DFT results

Compound & Space group & Case & Theory & Remark & Result \\
\hline
monoclinic Mo$_{2}$P$_{4}$O$_{15}$ & P2$_{1}$, monoclinic & - & r²SCAN+U & - & spontaneous polarisation 0.0 μC/cm²; upper bound on the polarization switching barrier 1.2 meV/atom \\
triclinic MoCoSr$_{2}$O$_{6}$ & P$\bar{1}$, triclinic & - & r²SCAN+U and HSE06 & - & wavenumber ν̃ of the most intense IR line 597 cm^-1; band strength A of the most intense IR absorption 1659 km/mol; total IR intensity 11684 km/mol; highest polar longitudinal optical phonon frequency 763 cm^-1 \\
tetragonal Cu$_{2}$Sb & P4/nmm, tetragonal & electrons as charge carriers & r²SCAN + SOC & The undoped crystal's own electrons and holes change the coefficient by 10 μV/K or more up to 10²¹ per cm³ at 300 K, up to 10²¹ at 600 K and up to 10²¹ at 900 K, and the second set's often at heavier doping and lower temperature too. Those values, of which some even have their sign reversed, hang on the overlap, and on giving electrons and holes the same relaxation time. r2SCAN can close a real gap & Seebeck coefficient at 900 K and a carrier concentration of 1e+18 cm⁻³ 5 μV/K; Seebeck coefficient at 900 K and a carrier concentration of 1e+19 cm⁻³ 5 μV/K; Seebeck coefficient at 900 K and a carrier concentration of 1e+20 cm⁻³ 5 μV/K; Seebeck coefficient at 900 K and a carrier concentration of 1e+21 cm⁻³ 6 μV/K \\
GdAl3(BO3)4 & R32 & - & r2SCAN & - & highest lattice vibrational frequency 1461 cm^-1; ω$_{LO}$,max at Γ 1457 cm^-1; phonon band centre 582 cm^-1; Θ$_{D}$ from the first moment of the phonon DOS 1117 K; widest phononic band gap 190 cm^-1; E$_{ZPE}$ 108.3 meV/atom \\
orthorhombic HfInCuS$_{4}$ & Imma, orthorhombic & electrons as charge carriers & HSE06 + SOC & - & maximum PF/τ at room temperature with a Seebeck coefficient of at least 100 μV/K in magnitude 2.5 ×10¹⁰ W/(m K² s); maximum PF/τ at 600 K with a Seebeck coefficient of at least 100 μV/K in magnitude 8.5 ×10¹⁰ W/(m K² s); maximum PF/τ at 900 K with a Seebeck coefficient of at least 100 μV/K in magnitude 20 ×10¹⁰ W/(m K² s) \\
monoclinic BeLiN & P2$_{1}$/c, monoclinic & - & r2SCAN & - & mean LO phonon frequency ω$_{LO}$ 95 meV \\
C6H3Li2N3O7 & P21 & holes & r²SCAN + SOC & The holes are so heavy that they may hop rather than move in bands, which the calculation assumes & Seebeck coefficient at 900 K and a carrier concentration of 1e+18 cm⁻³ 784 μV/K; Seebeck coefficient at 900 K and a carrier concentration of 1e+19 cm⁻³ 586 μV/K; Seebeck coefficient at 900 K and a carrier concentration of 1e+20 cm⁻³ 386 μV/K; Seebeck coefficient at 900 K and a carrier concentration of 1e+21 cm⁻³ 180 μV/K \\
orthorhombic HfZnBa$_{2}$S$_{5}$ & Cmc2$_{1}$, orthorhombic & T/K = 300 & r²SCAN+rVV10 & - & median velocity of phonons carrying heat along the worst-conducting direction 1.7 km s⁻¹; median τ$_{ph}$ (heat carriers, lowest-κ direction) 27 ps \\